First-principles data

Calculations on B3N2As (space group I-4m2) (+1.5% uniaxial strain along [110]) with DFT (r2SCAN) yield a lattice parameter a of 2.863 Å, a c of 12.11 Å, a density of 4.527 g/cm³, a ⟨dNN⟩ of 1.713 Å, a minimum first-shell coordination distance d_min of N of 1.663 Å and a longest N–X distance (X = first-shell neighbor) of 1.667 Å. Calculations on intermetallic NbCu3 (space group Pm-3m) with DFT (r2SCAN) (remark: without LO-TO splitting) yield an ω_max(Γ) of 193 cm-1. With DFT-PBEsol, we obtain for Al3As2Sb (space group I-4m2) (remark: without LO-TO splitting) an ω_max(Γ) of 365 cm-1. With PBEsol0+SOC, we obtain for wulfenite (PbMoO4) (space group I41/a) a theoretical electronic band gap of 4.24 eV.